First-principles data

r2SCAN-D4//PBE0-D3(BJ) gives the gas-phase reaction IrHF4 → IrF3 + HF (remark: not checked against measurements; the saddle lies below the separated products; spin-orbit coupling is treated only roughly; a ground state's spin is unsure) an enthalpy of activation at 298 K (one step) of 66.7 kJ/mol. PBE0-D3(BJ) predicts that the gas-phase reaction VO(OiPr)3 → VO(OH)(OiPr)2 + propene (remark: not checked against measurements) has an enthalpy of activation at 298 K (one step) of 233.5 kJ/mol and a single-step entropy of activation, ΔS‡, at 298 K and 1 bar of 23 J/(mol K). ωB97M-V//ωB97X-D3(BJ) predicts that the gas-phase reaction HfCl4 + Si(NH2)(OSiH3)3 → Hf(NH2)Cl3 + SiCl(OSiH3)3 (second reactant: a molecular model of an amino group on oxide; surface modeled: silicon oxynitride) (remark: not checked against measurements; the saddle lies below the separated products; another of the model's groups binds in the highest saddle, which may lie too low) has an enthalpy barrier at 298 K with respect to the free reactants on the singlet potential energy surface of -7.3 kJ/mol. ωB97M(2)//PBE0-D3(BJ) gives the gas-phase reaction BCl2(NiPr2) → BCl2(NHiPr) + propene (remark: not checked against measurements) an enthalpy of activation at 298 K (one step) of 316.8 kJ/mol.